ClHgI₂ in P1, no. 1
functional: r2SCAN+rVV10
me* at 21° from [11̄1]: 0.62 m0
me* at 19° from [111̄]: 3.0 m0
electron effective mass in a direction tilted 19 degrees from the c axis: 5.8 m0